Calculated properties

Q: What does r2SCAN give for Cu2ZnGeTe2Se2 (P1, No. 1)?
A: The average nearest-neighbor distance around Se (CN = 4) is 2.434 Å.

Q: What does HSE06 give for CdHgZn2Te3Se (Cm, No. 8)?
A: The average nearest-neighbor distance around Se (CN = 4) is 2.617 Å and the average nearest-neighbor distance around Te (CN = 4) is 2.741 Å.